Simulation summary

Crystal  Symmetry  System  Functional  Remark  Result
ZrC  Fm-3m  Os migration by the vacancy mechanism, on C's site, paired with a vacancy of C  RPBE on r²SCAN geometries  not checked against measurements; activation energies built on it missed their lab check  migration barrier in all three dimensions 1.96 eV; maximum saddle-point energy of the dopant-moving jumps, with the lowest dopant–vacancy pair as zero 1.96 eV
amorphous oxide of Ga and Zn in the atomic ratio 2:1  -  O atom (neighbours Ga at 1.81 Å (which has 4 O), Ga at 1.84 Å (5 O), Zn at 2.06 Å (4 O)), non-defective cell, melt-quench realization 8  r²SCAN ΔSCF  not checked against measurements; a learned potential made the glass  XPS chemical shift ΔEb of the O 1s level relative to its mean in the defect-free film -0.10 eV
[1-210] symmetric tilt grain boundary with boundary plane (30-31) in hcp Ti  -  -  r2SCAN meta-GGA  -  nearest-neighbour Ti–Ti spacing (minimum) 2.53 angstrom
In2O3 (amorphous)  -  In atom (bonded to 5 O; 3.35 Å from the defect) at interstitial H (charge -1; as H on metal; nearest metals In at 1.9 Å, In at 2.1 Å, In at 2.9 Å, In at 3.3 Å and In at 3.4 Å)  r2SCAN meta-GGA  such values missed their lab check, which had only other elements; a learned potential made the glass; usually not the lowest form at this charge  ¹¹⁵In NQCC (C_Q) 185 MHz; quadrupolar asymmetry 0.63
aqueous-phase Si–O bond cleavage of Si(NH2)(OH)2–OSiH3 (silicon oxynitride cluster) by HF2⁻ in the presence of NH4⁺  -  1 M pre-complexed etchant, +3 explicit H2O, associative route  r²SCAN-D4/SMD//B3LYP-D4  this method missed its lab check; the change with temperature is unreliable; probably overstates the barrier, as another protonated group would leave first; a lower path may exist  log10(k_Eyring/s⁻¹) per bond at 80 °C with 1 mol/L pre-associated etchant 4.7
Ga2O3 (amorphous)  -  O atom (bonded to 3 Ga; 2.67 Å from the defect) at an O vacancy with one H 3.0 Å away (charge -1; as H on metal; the missing O was bonded to 3 Ga; the metals nearest to the vacant site are Ga at 1.5 Å, Ga at 1.8 Å, Ga at 2.3 Å, Ga at 3.2 Å and Ga at 3.5 Å)  HSE06 on r²SCAN geometries  such values missed their lab check; a learned potential made the glass; metals trap two of the electrons  electric quadrupole coupling constant C_Q of the O-17 nucleus 6.76 MHz
ZnEt2 adsorbed on a free monolayer of MoSe2  -  molecularly adsorbed at 0.66 per nm²  r²SCAN+rVV10  not checked against measurements  energy of adsorption, negative when adsorption is favorable -0.51 eV
hydroxylated monoclinic HfO2(001), with 7.6 bridging OH per nm², then modified (added HF: 5.7 per nm²)  -  recoil ejection of HfF from the surface, E_recoil = 13.02 eV applied to HfF as a whole along the outward surface normal, 5 Hf-O and 1 Hf-F surface bonds, Hf 1.93 Å below the topmost atom, 1.06 nm² cell, 0 K, single trajectory, desorbing fragment = kicked atoms and any ligands dragged along, minus those lost  r²SCAN molecular dynamics  may be off, as the trajectory didn't conserve energy well  F_restore on the departing fragment, t = 14.8 fs 5.66 eV/Å; F_restore on the departing fragment, t = 31.3 fs 4.89 eV/Å; F_restore on the departing fragment, t = 50.8 fs 4.60 eV/Å; F_restore on the departing fragment, t = 73.3 fs 4.56 eV/Å; F_restore on the departing fragment, t = 103.3 fs 2.11 eV/Å; F_restore on the departing fragment, t = 148.3 fs 0.40 eV/Å
HfZrO4  Pc, No. 7  substitutional gallium on the hafnium site complexed with an interstitial hydrogen atom (Ga_Hf–H_i), polar orthorhombic phase, Hf and Zr in alternate (001) planes, charge -1, spin 1/2, about C1 symmetry, nucleus: O with 1 Ga at 1.99 Å, 2 Zr at 2.17 to 2.21 Å and 1 Hf at 2.23 Å, 1.99 Å from the atom with the most spin  r²SCAN on HSE06 geometries  this charge is never the stable one; in a test radical the isotropic part was over 25% off the all-electron value  ¹⁷O hyperfine coupling (Axx + Ayy + Azz)/3 -69.9 MHz; electron–nuclear dipolar coupling constant T for ¹⁷O (A∥ = A_iso + 2T) -8.77 MHz
SiH3SiH2 adsorbate on Rh(211) predosed with 1.7 hfac per square nanometre  -  1.78 nm² cell, hfac: hexafluoroacetylacetonate  optB88-vdW//rev-vdW-DF2  the same calculation in rev-vdW-DF2 missed its lab check on clean surfaces; the layer rearranges into a higher form than its reference, and a lower one may exist; an adsorbate has partly split; an adsorbed state may be short-lived; the layer has a lower arrangement that the search missed; the search may have missed a lower arrangement of the layer  energy of formation from SiH4(g) and H2(g) -2.54 eV
(2×1) Si(001) with H termination everywhere else  -  gain peak (mostly the antisymmetric stretch of H bonded to Ge and Si) in the infrared difference spectrum (after less before, reacting groups only, field normal to the surface, 20 cm-1 line width) of the step Cl* + H* → HCl(g) (with both atoms from the first of two neighbouring top atoms that aren't dimerised (SiH-Cl and GeH-H); each site atom also has an outer H), 2.4 nm² supercell  r²SCAN+rVV10  not checked against measurements; the product may have lower forms  IR intensity increase ΔI per cell, as one line of the same peak height 8.8 km/mol
Ge₁ on bare wurtzite ZnO(10-10)  -  -  r²SCAN+rVV10  a lower site may have been missed  shortest distance to an O atom at the transition state of the lowest-barrier hop 2.00 angstrom; adatom z coordinate at the saddle point of the easiest hop, with the clean surface's topmost atom at z = 0 1.45 angstrom; Bader charge in the transition state (TS) of the easiest hop 0.71 e; abs(μ_spin) on the adatom (Hirshfeld, easiest-hop saddle) 0.00 μB
NH2- and NH-covered beta-phase Si3N4(0001) (6.0 and 6.0 per nm², respectively)  -  Hf atom (in a molecule with no bond to the surface; bonded to 4 N) of intact adsorbed Hf(NEtMe)4, adsorbate coverage of 0.67 per nm²  HSE06 ΔSCF on r²SCAN+rVV10 geometries  its lab check passed, but had no case like this; its calibration, in a metal, may not carry over; less sure for a transition metal in a compound  Hf 4f7/2 binding energy (referenced to the vacuum level of the adsorbate-free surface, calibrated to one measured line) 19.67 eV
In-Ga-Zn oxide (amorphous, 1:3:2 metal atomic ratio)  -  In atom (bonded to 6 O; 3.89 Å from the defect) at an O vacancy holding one H (charge -1; as H on metal; the missing O was bonded to 2 Ga and 2 Zn; nearest metals Ga at 1.8 Å, Zn at 2.2 Å, Ga at 2.4 Å, Zn at 3.3 Å and Ga at 3.6 Å)  LAK on r²SCAN geometries  such values missed their lab check, which had only other elements; a learned potential made the glass; metals trap two of the electrons, and in HSE06 such forms are almost never as stable as charge +1  ¹¹⁵In NQCC (C_Q) 222 MHz
gaseous Rh(hfac)(C2H4)  -  name: (ethylene)(hexafluoroacetylacetonato)rhodium  G0W0@ωB97X-D3(BJ)//ωB97X-D3(BJ)  not checked against measurements  IE of occupied level 1, numbered from the top with degenerate levels merged 8.1 eV; IE of occupied level 2, numbered from the top with degenerate levels merged 8.5 eV; IE of occupied level 3, numbered from the top with degenerate levels merged 9.2 eV; IE of occupied level 4, numbered from the top with degenerate levels merged 9.2 eV; IE of occupied level 5, numbered from the top with degenerate levels merged 10.1 eV; IE of occupied level 6, numbered from the top with degenerate levels merged 10.9 eV
hydroxylated α-quartz SiO2(10-10) with 7.6 vicinal silanol groups per nm²  -  surface O atom (bonded to H and Si, and to Al of the adsorbate; donating an H bond to O; level with the adsorbate-free surface's top heavy atom) beside intact adsorbed AlMe2Cl, adsorbate coverage of 0.76 per nm²  PBEsol ΔSCF on r²SCAN+rVV10 geometries  its lab check passed, but had no case like this  O 1s binding energy (referenced to the vacuum level of the adsorbate-free surface, calibrated to one measured line) 539.02 eV; O 1s binding energy shift relative to the substrate peak 0.94 eV